| formula | case | theory | remark | harmonic wavenumber [cm⁻¹] |
|---|---|---|---|---|
| hydroxylated α-cristobalite SiO2(101) (single silanols, 4.9 OH/nm²) | band of the bend of OH bonded to B (mixed with the B-O stretch of OH bonded to B; the lower in wavenumber of 2 such; one mode per cell) at the reacting site before the step B-O-H* + HfCl4 → B-O-HfCl3* + HCl (earlier: BCl3 binds at O-H and loses Cl as HCl, then H2O replaces the grafted group's Cl with OH, releasing HCl (twice)), 1.6 nm² surface cell | PBEsol | such values missed their lab check in r2SCAN+rVV10 | 1025 |